| crystal | case | theory | remark | N_contacts/A for Hf(film)–W(electrode) [per nm²] | minimum distance between Hf in the film and W in the electrode [angstrom] | average Hf(film)–W(electrode) bond length [angstrom] |
|---|---|---|---|---|---|---|
| shorted MIM capacitor with W(110) electrodes and a tetragonal (P42/nmc) Hf0.5Zr0.5O2(100) dielectric | 8 cation planes thick, ordered alloy, clamped to the polar phase's lattice, pseudocubic indices, fourfold axis in the plane along the polar phase's long axis, bcc W strained to fit the film, abrupt single-domain model, at the narrower of its two interfaces | r2SCAN+rVV10 | not checked against measurements | 15.1 | 2.91 | 3.38 |